DFT results

A surface O atom (bonded to 3 Hf; 2.7 Å below the adsorbate-free surface's top heavy atom) beside intact adsorbed SiMe3(NMe2) on bare monoclinic HfO2(001) (coverage 0.95 per nm²) was studied in r2SCAN+rVV10 (remark: the surface is metastable, as it has a lower form; a bond of the surface opens), where its length of the shortest oxygen–hafnium bond equals 2.02 Å and its longest O-Hf bond distance equals 2.24 Å.